First-principles data

| crystal | symmetry | system | functional | calculated lowest direct bandgap [eV] |
|---|---|---|---|---|
| ordered WSe1.5Te0.5 | #156 | +0.5% biaxial strain in the (0001) plane | rev-vdW-DF2 | 1.065 |